First-principles data

Calculations on VReSi4 (P4/mmm) with DFT-PBEsol yield a formation energy from the elements of -0.52 eV/atom.